Zn substituting for Mo in amorphous MoN (unweighted average over sites) was studied in RPBE on r²SCAN geometries (remark: not checked against measurements; a learned potential made the glass; other atoms move most in some hops; only 2 sites gave a value; sites were chosen for an easy hop of the host's atom), where its vacancy exchange barrier with a neighboring Mo vacancy equals 0.44 eV.